## Ir<sub>2</sub>YO<sub>6</sub> (11-20) (space group #162), 5.2 Å thin film
MS-B86bl results
remark: not the ground state; doubtful: it includes the strain energy of another functional's geometry
surface energy per unit area: 1.18 J m-2

## HgPdLa (10-10) (space group #189), 20.0 Å thin film
DFT-PBEsol results
DOS within ~0.2 eV of E<sub>F</sub>: 0.744 states/eV per atom

## AlTi<sub>3</sub>O (space group #63)
DFT-r2SCAN results
formation enthalpy: -1.40 eV/atom

## IrCu3Al6, (11-20) film, about 8 Å thick, with Ti for the outermost Al
DFT-r2SCAN results
magnetic moment per atom: 0.24 μ_B/atom

## In<sub>2</sub>PAs (space group #8), neutral arsenic-site vacancy (site 3 of 4), 32-atom supercell, referenced to the pure elements
r2SCAN+SOC results
remark: doubtful: it includes the strain energy of another functional's geometry
defect formation energy: 2.97 eV

## AgRhTi<sub>4</sub>, thin film exposing the (110) face, about 8 Å thick, with gold in place of the outermost rhodium
DFT-HSE06 results
magnetic moment per atom: 0.33 μ_B/atom

## MnS<sub>2</sub> (space group #164), nanosheet, 2L
PBEsol+DMFT results
long-time d-shell moment in the paramagnet (maximum over sites): 2.944 μ_B
largest instantaneous d-shell magnetic moment: 3.211 μ_B

## Ti<sub>2</sub>Hf<sub>5</sub>C<sub>7</sub> (space group #12), silicon substituting for carbon (site 2 of 4), on 1 of 21 sublattice sites
r2SCAN+SOC results
remark: doubtful: it includes the strain energy of another functional's geometry
substitution energy: 3.56 eV